Calculations on an H atom (neighbours In at 1.82 Å (which has 3 O); nearest O at 2.70 and 2.77 Å) at an O vacancy holding one H (charge -1; as H on metal; the missing O was bonded to 4 In; nearest metals In at 1.9 Å, In at 2.0 Å, In at 2.5 Å, In at 2.7 Å and Ga at 3.6 Å) in InGaZnO4 in a low-density amorphous state at 5.53 g/cm³ with LAK on r²SCAN geometries (remark: such values missed their lab check, which had only other elements; a learned potential made the glass; metals trap two of the electrons, and in HSE06 such forms are almost never as stable as charge +1; includes a lasting rearrangement of the glass) yield a ²H quadrupole coupling C_Q (eQV_zz/h) of 0.047 MHz and an EFG tensor asymmetry of 0.09.